Calculations on substitutional Al paired with the C self-interstitial in diamond (C) (charge 0, spin 1/2, about C1 symmetry, nucleus: C with 4 C at 1.42 to 1.57 Å and 1 Al at 2.24 Å, 2.2 Å from the atom with the most spin) with DFT-HSE06 yield a ¹³C Fermi contact term a of 56.7 MHz, a dipolar ¹³C hyperfine coupling constant T (A∥ = a_iso + 2T) of 4.69 MHz, a ∫(ρ↑ − ρ↓) dV over the atom's Voronoi cell of 0.034 electrons, a s-orbital spin population in the atom's PAW sphere of 0.008 electrons and an atomic p spin population ρp (PAW sphere) of 0.020 electrons.